ωB97M(2)//PBE0-D3(BJ) gives the gas-phase reaction GaCl2(OtBu) → GaCl2 + OtBu (remark: not checked against measurements) a BDE_298 of 374.9 kJ/mol.